DFT results

orthorhombic Al4Pt2W2Nb [C222], at 2 GPa by PBEsol (remark: doubtful: the average over energy may be far from the value at the Fermi level itself, and can even change the other way) -> electronic DOS in a window of about ±0.2 eV centered on the Fermi energy 0.710 states/eV per atom
monoclinic CoY3Te [P21/m], shear strain of +4.5% between the [010] and [100] directions by vdW-DF-C09 -> electronic DOS in a window of about ±0.2 eV centered on the Fermi energy 0.758 states/eV per atom
hexagonal GaCo3Ge2 [P6/mmm] by HSE06 -> electronic DOS in a window of about ±0.2 eV centered on the Fermi energy 0.213 states/eV per atom, spin polarisation in the vicinity of the Fermi level -20.47 %, maximum local spin moment 0.481 Bohr magnetons
CoCuAl4 [C2/m] by r²SCAN -> electronic DOS in a window of about ±0.2 eV centered on the Fermi energy 0.299 states/eV per atom
GeSb2Se2Te2 [R-3m], at 2 GPa by LDA -> electronic DOS in a window of about ±0.2 eV centered on the Fermi energy 0.452 states/eV per atom
TaS2 [Fmm2] by EV93 -> electronic DOS in a window of about ±0.2 eV centered on the Fermi energy 0.754 states/eV per atom, average v_F 2.668 10⁵ m/s
tetragonal AlIn2P3 [I4/mmm] by r2SCAN-L -> electronic DOS in a window of about ±0.2 eV centered on the Fermi energy 0.445 states/eV per atom
monoclinic ReVSe3Te [Pm] by r2SCAN+rVV10 -> electronic DOS in a window of about ±0.2 eV centered on the Fermi energy 0.341 states/eV per atom
trigonal In3Au3Ni3Pd [P3m1] by revTPSS (remark: doubtful: the average over energy may be far from the value at the Fermi level itself, and can even change the other way) -> electronic DOS in a window of about ±0.2 eV centered on the Fermi energy 0.519 states/eV per atom
hexagonal Ga2ZnGeO6 [P-6m2] by r²SCAN -> electronic DOS in a window of about ±0.2 eV centered on the Fermi energy 0.063 states/eV per atom
orthorhombic Ni3B2 [Immm], +2% uniaxial strain parallel to [001] by WC -> electronic DOS in a window of about ±0.2 eV centered on the Fermi energy 0.368 states/eV per atom
tetragonal TiTe3 [P4/mmm], lattice parameters set to SnTe3 values by r2SCAN+SOC -> electronic DOS in a window of about ±0.2 eV centered on the Fermi energy 0.603 states/eV per atom, maximum local spin moment 1.677 Bohr magnetons, largest absolute orbital contribution to an atom's magnetic moment 0.011 Bohr magnetons
tetragonal MoTa8 [I4/mmm] by PBEsol -> electronic DOS in a window of about ±0.2 eV centered on the Fermi energy 1.148 states/eV per atom, G_H 74.29 GPa, aggregate Young's modulus Y (VRH) 199.8 GPa, c11 315.0 GPa, c12 165.9 GPa, c13 160.6 GPa
PbHg4S5 [I4/mmm], at 2 GPa by GAM -> electronic DOS in a window of about ±0.2 eV centered on the Fermi energy 0.247 states/eV per atom
Cu3Au-type Pt3Ge by MS-B86bl -> electronic DOS in a window of about ±0.2 eV centered on the Fermi energy 0.376 states/eV per atom, average v_F 3.421 10⁵ m/s
tetragonal VTaSi [P4/nmm] by LAK -> electronic DOS in a window of about ±0.2 eV centered on the Fermi energy 0.531 states/eV per atom
hexagonal MoHfS2Te2 [P-6m2] by r2SCAN+rVV10 -> electronic DOS in a window of about ±0.2 eV centered on the Fermi energy 0.549 states/eV per atom
orthorhombic Mo3W2Ta3 [Immm] by r²SCAN -> electronic DOS in a window of about ±0.2 eV centered on the Fermi energy 0.453 states/eV per atom
monoclinic MoSnS2Se2 [Pm], at 4 GPa by HSE06 (remark: doubtful: the average over energy may be far from the value at the Fermi level itself, and can even change the other way) -> electronic DOS in a window of about ±0.2 eV centered on the Fermi energy 0.203 states/eV per atom
tetragonal MnAu4Te4 [I-42m] by SCAN -> electronic DOS in a window of about ±0.2 eV centered on the Fermi energy 0.415 states/eV per atom, spin polarisation in the vicinity of the Fermi level 19.09 %, maximum local spin moment 4.240 Bohr magnetons
Os3Ge [Pm-3m], on the lattice of Fe3Ge by MVS -> electronic DOS in a window of about ±0.2 eV centered on the Fermi energy 1.252 states/eV per atom, average v_F 3.733 10⁵ m/s
1T-NbSe2 [P-3m1] by LDA -> electronic DOS in a window of about ±0.2 eV centered on the Fermi energy 0.609 states/eV per atom, average v_F 4.548 10⁵ m/s
tetragonal Ni2PtCoSi4 [I4mm], under biaxial strain of +1.2% in the (001) plane by HISS -> electronic DOS in a window of about ±0.2 eV centered on the Fermi energy 0.175 states/eV per atom, ΔE vs. the undeformed cell 3.270 meV atom⁻¹, mean in-plane normal stress in the tension-positive convention 3.958 GPa
CrTe3 [P21/m] by HSE06 -> electronic DOS in a window of about ±0.2 eV centered on the Fermi energy 0.323 states/eV per atom, spin polarisation in the vicinity of the Fermi level 8.23 %, maximum local spin moment 3.137 Bohr magnetons